crystal & symmetry & case & method & result \\
\hline
MgLa2 & I4/mmm & at 6 GPa & r2SCAN & lattice constant a 3.836 Å; lattice constant c 11.46 Å; density 5.948 g/cm³; mean distance to the nearest neighbour 3.269 Å; shortest distance from Mg to its first shell of neighbours 3.269 Å; longest distance from Mg to its first shell of neighbours 3.269 Å \\
tetragonal PbCsBr₃ & - & (001) plane strained biaxially by -1.2% & PET-MAD-S 1.6 (machine-learned potential) & energy relative to the unstrained cell 1.534 meV/atom; mean in-plane stress, positive in tension -0.522 GPa \\
PtTaHf₂Si₄ & Pmm2 & - & r2SCAN & density 10.83 g/cm³; mean distance to the nearest neighbour 2.563 Å; lattice constant a 3.847 Å; lattice constant b 6.904 Å; lattice constant c 4.878 Å; mean distance from the Pt site to its 6 nearest neighbours 2.496 Å \\
ZnHgSn₂S₄ & R3m & - & PBEsol & hole mass (harmonic mean over directions) 0.810 m_e \\
SnNi₆Sr₂ & C2/m & uniaxial [100] strain of +0.5% & HSE03 & density of states within about 0.2 eV of the Fermi level 0.353 states/eV per atom; energy relative to the unstrained cell 0.092 meV/atom; uniaxial stress, positive in tension 0.202 GPa \\
MoW₄Nb₃ & I4/mmm & I4/mmm chemical order, 50% hetero-pairs & PET-OMat-S (machine-learned potential) & bulk modulus 240 GPa \\
Ta₂WVC₄ & R3̄m & - & PBEsol & theoretical band gap 0.00 eV \\
Sn₃In & I4̄2d & - & GAM & volume 29.9 Å³/atom \\